Computed values

Compound  Symmetry  System  Functional  Remark  Mean electron effective mass [electron masses]
NbS2H  R3m  -  rMS-RPBEl  -  0.73
Al3NP2  P3m1  -  r2SCAN meta-GGA  -  0.21
SAsF3  Pnma  -  r2SCAN+D3(BJ)  -  2.05
ZnSb2O6  C2/m  at the lattice parameters of ZnV2O6  DFT-LDA  -  0.21
C7H4Cl2O  P21  +3% biaxial strain in the (001) plane, other dimensions held  HSE06+D3  -  3.83
chrysene (C18H12)  -  external pressure of 1.5 GPa  r2SCAN+D3(BJ)  -  1.05
C14H14N4O4  P-1  +1.5% equibiaxial strain in (100)  GAM  doubtful  5.23
C10H6Cl2N2S2  P-1  external pressure of 2 GPa  r2SCAN+D3(BJ)  -  0.80
MgZn4O5  Immm  +2% biaxial strain in the (001) plane  DFT (PBEsol)  -  0.20
zinc tin oxide ZnSnO3  R-3c  -  r2SCAN meta-GGA  -  0.21
CHF3  P63  external pressure of 3 GPa  rVV10  -  3.58
LiHg2InSe2S2  P-4  +2% equibiaxial strain in (001)  rSCAN  -  0.13